First-principles data

At the HSE06 level, O-vacancy defect near the interface of an amorphous ZrO₂ film on amorphous Al₂O₃ (5.2 Å into the amorphous Al2O3 from interface 2, at a site bonded to 3 Al, Fermi level at the VBM of amorphous ZrO2, against O2 molecules) (remark: one site in one model; not checked against measurements) shows a formation energy (q = +1) of 2.57 eV and a formation energy (q = 0) of 6.08 eV.
At the r²SCAN+rVV10 level, the reaction HfCp2Cl2 → Hf(C5H5)2Cl* + Cl* (HfCp2Cl2 = dichlorobis(cyclopentadienyl)hafnium) at a full inhibitor layer of butanethiol (bound by BuSH → C4H9* + S* + ½ H2; 2.7 per nm²), less one molecule per cell, on bare W(110) surface (1.48 nm² cell) (remark: not checked against measurements; other bonds change too; the inhibitors move aside, over an unknown barrier) shows an adsorbed-product state energy with respect to the isolated reactants of -1.14 eV.
At the detailed balance with unit sticking on RPBE//rev-vdW-DF2 level, cyclo[CH2CH2CH2CHCH] adsorbed on Ni/Si-terminated NiSi(111) (remark: the same calculation in rev-vdW-DF2 missed its lab check on binding energies) shows a log10 of the thermal desorption rate constant k_des in s⁻¹ at 200 °C of 11.1, a log10 of the thermal desorption rate constant k_des in s⁻¹ at 300 °C of 12.3 and a log10 of the thermal desorption rate constant k_des in s⁻¹ at 400 °C of 13.1.
At the detailed balance with unit sticking on optB88-vdW//rev-vdW-DF2 level, CH₃NCH₂ on the mixed aluminum/nickel-terminated NiAl (110) surface (remark: the same calculation in rev-vdW-DF2 missed its lab check on binding energies) shows a log10 of the thermal desorption rate constant k_des in s⁻¹ at 200 °C of 6.0, a log10 of the thermal desorption rate constant k_des in s⁻¹ at 300 °C of 8.1 and a log10 of the thermal desorption rate constant k_des in s⁻¹ at 400 °C of 9.5.
At the optB88-vdW//rev-vdW-DF2 level, the loss of one H atom from adsorbed H₂O to the Al/Sc-terminated Al₃Sc(111) surface, leaving OH* and H* (remark: the same calculation in rev-vdW-DF2 missed its lab check) shows an activation energy from the adsorbed reactant of 0.67 eV and an ETS relative to the gas-phase reactant of -0.09 eV.
According to HSE06//r²SCAN+rVV10, the reaction O(surface) + 2 HCl(g) → 2 Cl(surface) + H2O(g) on pristine monoclinic HfO₂(1̄11) slab after swapping 3.1 O atoms per nm² for 2 Cl atoms each (1.31 nm² cell) (remark: not checked against measurements) has a ΔEr averaged over coverage from 0 to this value of -1.44 eV and an interval-averaged reaction energy (coverage from 1.5/nm² to the current coverage) of -0.95 eV.
At the LAK on r²SCAN geometries level, an O atom (bonded to 3 In; to 4 In without the defect; 2.26 Å from the defect) at an O vacancy (charge +2; the missing O was bonded to 2 In, 1 Ga and 1 Zn; nearest metals In at 2.0 Å, Zn at 2.3 Å, Ga at 2.3 Å, In at 2.7 Å and In at 3.4 Å) in amorphous InGaZnO_x (In/Ga/Zn molar ratio 4/2/3) (remark: such values missed their lab check; a learned potential made the glass; the structure isn't a minimum in HSE06) shows a C_Q (e²qQ/h) of ¹⁷O of 4.19 MHz.
At the LAK on r²SCAN geometries level, an O atom (bonded to 1 In and 2 Ga; 3.33 Å from the defect) at interstitial H (charge -1; as a hydroxyl; nearest metals Zn at 2.4 Å, Ga at 2.5 Å, In at 2.6 Å, In at 2.7 Å and Zn at 3.0 Å) in amorphous InGaZnO4 (cooled at 3 K/ps) (remark: such values missed their lab check; a learned potential made the glass; it may ionize in a larger cell; metals trap two of the electrons, and in HSE06 such forms are almost never as stable as charge +1; includes a lasting rearrangement of the glass) shows a C_Q (e²qQ/h) of ¹⁷O of 4.34 MHz.
According to transition-state theory on r²SCAN+rVV10 (no better than guessing on published processes), the initial uptake of HfCl4 after the inhibitor pyridine (100 Pa; a full layer wherever it stays) on bare Cu(111) versus methylated amorphous SiO₂ (a model of SiOCH), with 2.8 Si-CH₃ and 1.4 OH per nm² (precursor at 10 Pa) (remark: this method missed its lab check on sticking probabilities; first steps on ideal surfaces, not a film's selectivity; one patch of a glass that a learned potential made; the limits are for a further step that takes 1 s or no time; the slab may have a lower form; this approach missed its lab check on selectivity; uptake on Cu(111) is rough) has a lower bound on the uptake rate on Cu(111) relative to that on SiOCH at 150 °C, as log10 of -20.0, a lower bound on the uptake rate on Cu(111) relative to that on SiOCH at 250 °C, as log10 of -18.5, a lower bound on the uptake rate on Cu(111) relative to that on SiOCH at 350 °C, as log10 of -5.4, a maximum log10 ratio of uptake rates, Cu(111) over SiOCH, at 150 °C (upper bound) of -10.0, a maximum log10 ratio of uptake rates, Cu(111) over SiOCH, at 250 °C (upper bound) of -8.0 and a maximum log10 ratio of uptake rates, Cu(111) over SiOCH, at 350 °C (upper bound) of 1.8.
According to HSE06, interstitial P in In3AlAs4 (space group P-43m) (an ordered alloy) (remark: a lower state may be missing; this method missed its lab check on levels) has a zero-phonon energy for hole capture at a centre of charge 0 of 0.84 eV and a relaxation energy for hole capture in charge state 0 of 0.76 eV.
According to scalar-relativistic PBE0, a single gas-phase pair of neutral La and Hg atoms (lowest electronic state found, spin-unrestricted) (remark: unlike r2SCAN's) has a Nα − Nβ at R = 0.8 Å of 5 and a Nα − Nβ at R = 1 Å of 3.
According to r²SCAN, wurtzite AlN with Sc on 25% of the cation sites, with the dopants filling whole columns along c (stress-free, Al36Sc12N48 cell) has a basal-plane static dielectric constant at fixed strain of 9.14 and a static dielectric tensor component ε33 at fixed strain of 11.80.
According to transition-state theory with Eckart tunneling on ωB97M-V//ωB97X-D3(BJ) (ωB97X-V for some structures), the gas-phase oxidative addition Mo(CO)5 + SiH2Cl2 → MoH(SiHCl2)(CO)5 (remark: this method missed its lab check on rates; in ωB97M-V at 300 °C it's limited by collisions, so only an upper bound; overstated, as the saddle lies below the reactants; may be far slower at low pressure; another path may be far faster) has a log₁₀ reaction probability per collision (100 °C, high-pressure limit) of 0.0, a log₁₀ reaction probability per collision (200 °C, high-pressure limit) of 0.0, a log₁₀ reaction probability per collision (300 °C, high-pressure limit) of 0.0 and a log₁₀ reaction probability per collision (400 °C, high-pressure limit) of -0.2.
According to r²SCAN ΔSCF, an O atom (of a hydroxyl; neighbours Zn at 1.91 Å (which has 4 O), Zn at 2.03 Å (4 O), In at 2.28 Å (6 O); H at 1.017 Å; 1.02 Å from the defect) at interstitial H (charge -1; as a hydroxyl; nearest metals Zn at 2.4 Å, In at 2.5 Å, Zn at 2.7 Å, Zn at 2.7 Å and In at 2.9 Å) in amorphous InGaZnO_x (In/Ga/Zn molar ratio 2/1/2) (remark: a learned potential made the glass; metals trap two of the electrons, and in HSE06 such forms are almost never as stable as charge +1; includes a lasting rearrangement of the glass; without the cell's charged background, about 0.2 eV higher per unit of positive charge) has a core-electron binding energy shift ΔCEBE of O 1s from the O mean in the defect-free film of 1.58 eV.
According to TASK on r²SCAN geometries, Te-doped 4H-SiC (P6₃mc, 1.0×10²¹ cm⁻³, 2.08% of Si sites substituted) (periodic array of neutral dopants, site beside 4 C (hexagonal), at the undoped r2SCAN lattice, site symmetry 3m, no spin-orbit coupling) (remark: not checked against measurements; another form is close in energy, and other methods may prefer it) has a calculated HOMO–LUMO gap of the doped supercell over the sampled k-points of 0.869 eV.
According to r²SCAN ΔSCF, an O atom (neighbours Zn at 1.87 Å (which has 4 O), Zn at 1.94 Å (5 O), Zn at 2.03 Å (6 O), Ga at 2.04 Å (5 O)) in amorphous InGaZnO_x (In/Ga/Zn molar ratio 1/1/4) (defect-free, quenched sample 3) (remark: not checked against measurements; a learned potential made the glass) has a core-electron binding energy shift ΔCEBE of O 1s from the O mean in the defect-free film of -0.37 eV.
According to r²SCAN, a freestanding 0.7-nm-thick (101̄0)-oriented thin film of Ru (space group #194) (6 atomic layers, both faces Ru-terminated and cut 0.78 Å above the next layer, with 8.7 Cl atoms/nm² adsorbed in an ordered layer on the top face, 300 K, current along [0001]) (remark: not checked against measurements; magnetic here, unlike the bulk, perhaps spuriously; functionals differ widely on its moments; the adsorbed atoms are so close that they probably repel and overlap) has a ballistic conductance per unit width for a Fermi level shift of -0.2 eV of 9.46 G₀/nm, a ballistic conductance per unit width for a Fermi level shift of -0.1 eV of 9.35 G₀/nm, a ballistic conductance per unit width for a Fermi level shift of +0.1 eV of 7.82 G₀/nm and a ballistic conductance per unit width for a Fermi level shift of +0.2 eV of 8.36 G₀/nm.
According to r²SCAN-D4//ωB97X-D3(BJ), the reaction RuO₃F(g) + e⁻ → RuO₂F⁻(g) + O(g) (remark: not checked against measurements) has a thermochemical threshold Eth(0 K) of 1.10 eV.
At the ωB97M-V//ωB97X-D3(BJ) level, the gas-phase dissociation GaMeBr → GaBr + CH3 (remark: not checked against measurements) shows a bond cleavage energy at 0 K of 0.84 eV.
According to LDA on rescaled PBEsol geometries, the (132) surface of Al (space group Fm-3m) (unreconstructed, vicinal to (111)) (remark: not checked against measurements) has a work function Φ of 4.30 eV. When Al (fcc, Fm-3m) is measured, the work function is 4.2 eV (photoelectric).
According to HSE06 (relaxed in HSE06), oxygen vacancy (V_O) in amorphous gallium zinc oxide with Ga:Zn = 2:1 (remark: a learned potential made the glass; probably too shallow; leaves out levels buried in the valence band) has a σ of the occupied KS defect level over sites, charge 0 of 0.35 eV.
At the r²SCAN on HSE06 geometries level, the Au(Si)–C(Si) complex in Si (charge 0, spin 1/2, about Cs symmetry, nucleus: Si with 4 Si at 2.36 Å, 3.87 Å from the atom with the most spin) shows a N↑ − N↓ in the atom's Voronoi cell of 0.023 electrons.
According to ωB97M-V//ωB97X-D3(BJ), the gas-phase dissociation ZnEt(OSiH3)⁺ → Zn(OSiH3)⁺ + C2H5 (remark: not checked against measurements) has a D(0 K) of 2.27 eV.
According to r²SCAN with semicore states, an O atom (bonded to 3 In at 2.04 to 2.08 Å) in non-crystalline In-Ga oxide of metal composition In:Ga = 3:1 (defect-free, quenched sample 2) (remark: such values missed their lab check; a learned potential made the glass) has a C_Q (e²qQ/h) of ¹⁷O of 5.00 MHz.